| crystal | symmetry | system | method | remark | result |
|---|---|---|---|---|---|
| tantalum (Ta) | P4₂/mnm | H hopping between interstitial positions, at the highest-energy transition state for diffusion along [001], H coordinated by 3 Ta | DFT-r2SCAN | - | Bader charge of H -0.68 e; Bader volume of H 4.6 Å³ |
| one H substituting for O in amorphous In-Al-Zn oxide (In:Al:Zn = 3:1:2) | - | q = 0, H–In = 1.80 and 2.17 Å, nearest O at 2.63 Å from H | DFT-r2SCAN | a learned potential made the glass | Bader charge of H -0.44 e |